r²SCAN+rVV10 run on Ge4Zn2O4Br3Cl (P1), under 2 GPa pressure finished: longest distance from Cl to its first shell of neighbours = 2.442 Å, change in volume = -5.412 %
RS-DDH run on scheelite-type YVO4 finished: calculated smallest direct gap = 4.834 eV; vs experiment: YVO4 (I41/amd): optical gap 4.0 eV (approximate absorption edge)